First-principles data

gas-phase dissociative electron attachment e⁻ + BH(OtBu) → BH + OtBu⁻ | ωB97M-V//ωB97X-D3(BJ) (remark: not checked against measurements) | thermochemical threshold energy at 0 K: 3.31 eV
BuSH adsorbed on Si0.5Ge0.5(100)-(2×1), with one H on each dimer atom, molecular adsorbate, areal density 0.82 nm⁻² | r2SCAN+rVV10 (remark: one random arrangement of the alloy) | deformation energy of the surface: 0.01 eV | deformation energy of the adsorbate: 0.01 eV | interaction energy of the deformed adsorbate and surface: -0.42 eV | nonlocal dispersion term of the adsorption energy: -0.27 eV
3C-SiC (F-43m), Ga on C's site | r2SCAN meta-GGA (remark: the spin is unsure) | unpaired electrons (charge 0): 1 | unpaired electrons (charge -1): 0.0 | local moment on the Ga atom (charge 0, in its PAW sphere): 0.22 μB
Al(CH₃CH(CH₂)CH₃)Cl₂* → Al(CH₃CH(CH₂)CH₃)Cl* + Cl* on the Al-terminated Al₃Ta(110) surface | harmonic transition-state theory on RPBE//rev-vdW-DF2 | log10 of the forward rate constant in s⁻¹ (200 °C): 9.2 | log10 of the forward rate constant in s⁻¹ (300 °C): 9.9 | log10 of the forward rate constant in s⁻¹ (400 °C): 10.4 | log10 of the backward rate constant in s⁻¹ (300 °C, per site at unit coverages): 11.6 | log10 of the reaction probability per collision from the gas (300 °C): -0.5
AlH(CH₃)₂* + TiI₄* → AlH(CH₃)₂I* + TiI₃* step on the (110) surface of Al₃Ti with Al termination | harmonic transition-state theory on RPBE//rev-vdW-DF2 | log10 of the forward rate constant in s⁻¹ (200 °C, per site at unit coverages): 9.6 | log10 of the forward rate constant in s⁻¹ (300 °C, per site at unit coverages): 10.2 | log10 of the forward rate constant in s⁻¹ (400 °C, per site at unit coverages): 10.6
amorphous InGaZnO4 of low density (5.24 g/cm³), O atom (bonded to 3 In; 1.59 Å from the defect) at interstitial H (charge -1; as a hydroxyl; nearest metals Ga at 2.5 Å, In at 2.6 Å, In at 2.8 Å, In at 2.8 Å and In at 3.1 Å) | LAK on r2SCAN geometries (remark: such values missed their lab check; a learned potential made the glass; metals trap two of the electrons, and in HSE06 such forms are almost never as stable as charge +1) | quadrupole coupling C_Q of ¹⁷O: 1.72 MHz
Pca2₁ HfO₂, at zero stress | HSE06 hybrid DFT (remark: not checked against measurements) | Hill bulk modulus: 222 GPa | Hill shear modulus: 120 GPa
cubic zinc sulfide, Na_{Zn}, lowest formation energy configuration for each q | r2SCAN meta-GGA (remark: not checked against measurements) | relaxation volume (charge -1, Fermi level at the valence band top): 11.2 Å³ | relaxation volume (charge -1, Fermi level at the conduction band bottom): 1.8 Å³ | slope of the formation energy with tensile biaxial strain in the (001) plane (charge -1, Fermi level at the valence band top): -44 meV/% | slope of the formation energy with tensile strain under uniaxial stress along [110] (charge -1, Fermi level at the valence band top): -23 meV/%